Computed values

## diamond cubic Si, S–Pt complex (S$_{\mathrm{Si}}$–Pt$_{\mathrm{Si}}$), charge +1, spin 1/2, about C1 symmetry, nucleus: S with 3 Si at 2.33 Å and 1 Pt at 2.45 Å, part of the defect, 2.45 Å from the atom with the most spin
HSE06 results
remark: rough, as it's sensitive to the k-mesh; the isotropic part lacks core polarization
smallest-magnitude principal component of A(³³S): -3.44 MHz
intermediate-magnitude principal value of the ³³S hyperfine tensor: -4.45 MHz
³³S HFC tensor principal component (largest in magnitude): -6.14 MHz

## hexagonal GaN, vacancy–S complex (V$_{\mathrm{Ga}}$–S$_{\mathrm{N}}$), charge -1, spin 1/2, about C1 symmetry, nucleus: S with 3 Ga at 2.24 to 2.27 Å, part of the defect, 3.08 Å from the atom with the most spin
HSE06 results
remark: the isotropic part lacks core polarization
smallest-magnitude principal component of A(³³S): 13.7 MHz
intermediate-magnitude principal value of the ³³S hyperfine tensor: 13.8 MHz
³³S HFC tensor principal component (largest in magnitude): 21.2 MHz